Calculated properties

At the DFT-r2SCAN level, Ti_i⁰ in ZnTiF6 (space group Fm-3m, #225) (cell size N_atoms = 32) shows a largest displacement magnitude among host-lattice atoms of 0.229 Å.
At the DFT-r2SCAN level, F_i⁰ in In5GaP3As3 (space group Cm, #8) (cell size N_atoms = 36) shows a largest displacement magnitude among host-lattice atoms of 0.172 Å.
At the DFT-r2SCAN level, Kr_i⁰ in Ca6InO8 (space group Fm-3m, #225) (cell size N_atoms = 30) shows a largest displacement magnitude among host-lattice atoms of 0.078 Å.
At the DFT-r2SCAN level, a neutral Li interstitial in LiIrPb2O6 (space group R3) (30-atom cell) shows a largest displacement magnitude among host-lattice atoms of 1.028 Å.